Computed values

[hybrid DFT (HSE06)] P on Si's site with added H near the interface of nitrided SiO2 on 4H-SiC(11-20), 4H-SiC side, 2.2 Å from interface no. 1 (remark: one site in one model; its depth differs with its charge; this method missed its lab check): transition level above valence band of 4H-SiC (+2/0) = 2.21 eV